Computed values

Calculations on interstitial Ni in wurtzite AlN [P63mc] (charge +1, 1 unpaired electron) with DFT (PBEsol) yield a separation between nickel and its 4th closest neighboring nitrogen atom of 2.51 Å.
With HSE06 hybrid DFT, we obtain for B on Si's site next to a vacancy of Si in 3C-SiC [F-43m] (3C polytype, charge -1, spin 1, about Cs symmetry) (remark: the ground state is unsure; may be spin-contaminated) a total net spin on boron atoms of 0.01 electrons, a total net spin on carbon atoms of 1.91 electrons and a total net spin on silicon atoms of 0.08 electrons.
Calculations on Mn/NiAl(110) (single adatom, bare surface) with rev-vdW-DF2 (remark: the same calculation in r2SCAN+rVV10 missed its lab check on metal adatoms) yield an adatom binding energy relative to the free atom (negative = bound) of -2.696 eV.
Calculations on Ga on Si's site near the interface of amorphous SiO₂ on amorphous InGaZnO₄ (model 2) (5.7 Å into the amorphous SiO2 from interface 1, at a site bonded to 4 O) with HSE06 hybrid DFT (remark: one site in one model; this method missed its lab check) yield a vertical trap level ET − EV(a-InGaZnO₄) for charge 0 → -1 of 2.05 eV, a structural relaxation energy after vertical charging, q = 0 to q = -1 of 1.73 eV and a 1D configuration coordinate offset ΔQ, charge states 0/-1 of 3.2 amu^½ Å.